When Sc4Ga2AlBN8 [No. 1] is calculated with PET-MAD-S 1.6 (machine-learned potential) (remark: doubtful: the cell and its end members may not have kept one structure), the energy of mixing from Sc2GaAlN4 and Sc2GaBN4 in the Cm structure is 59.84 meV/atom.